1. HfO2 in P42/nmc, Ta on Hf's site: DD-RSH-CAM (remark: this charge state isn't settled) distance between Ta and its nearest neighbor O in the +1 charge state 1.93 Å, Ta displacement from the ideal lattice site, charge state +1 0.00 Å, distance between Ta and its nearest neighbor O in the 0 charge state 2.01 Å, Ta displacement from the ideal lattice site, charge state 0 0.01 Å, distance between Ta and its nearest neighbor O in the -1 charge state 2.14 Å, Ta displacement from the ideal lattice site, charge state -1 0.00 Å